Computed values

| formula | system | theory | remark | dissociation energy D_0 [eV] |
|---|---|---|---|---|
| gas-phase dissociation Ru(CO)(tBu-dad)⁺ (rearranged) → Ru(tBu-dad)⁺ + CO | tBu-dad: 1,4-di-tert-butyl-1,4-diazabutadiene | ωB97M-V//ωB97X-D3(BJ) | not checked against measurements; far from the other functionals | 1.51 |
| gas-phase dissociation Ge(MeCp)2⁺ (rearranged) → Ge(MeCp) + MeCp⁺ | - | ωB97M-V//ωB97X-D3(BJ) | not checked against measurements; a ground state's spin is unsure | 3.85 |
| gas-phase dissociation HfI(NMe2)⁺ → HfI + NMe2⁺ (rearranged) | - | ωB97M-V//ωB97X-D3(BJ) | not checked against measurements | 3.30 |
| gas-phase dissociation Pd(NH2)(hfac)⁻ → Pd(NH2)⁻ + hfac | hfac: hexafluoroacetylacetonato | ωB97M-V//ωB97X-D3(BJ) | not checked against measurements | 4.52 |